Computed values

We ran HISS on an O vacancy with added N near the interface of amorphous Al2O3 on amorphous InGa3Zn2O8 (0.3 Å into the amorphous InGa3Zn2O8 from interface 1) (remark: one site in one model; shallow levels aren't counted; a nearby site is lower; a lower state of another sort isn't counted; includes a wider rearrangement of the stack) and found that its stable charge with the Fermi level at the VBM of amorphous InGa3Zn2O8 is 4 e and its stable charge with the Fermi level at the CBM of amorphous InGa3Zn2O8 is -1 e.